| Compound | Symmetry | System | Theory | Remark | Magnetic moment per atom [Bohr magnetons per atom] |
|---|---|---|---|---|---|
| CoO (cobalt oxide) | P6_3mc, No. 186 | - | DFT-LDA | not the ground state | 0.48 |
| NdCuSi (neodymium copper silicide) | P6_3/mmc, No. 194 | (11-20) face, 4.1-Å-thick slab | PBEsol+SOC | - | 1.05 |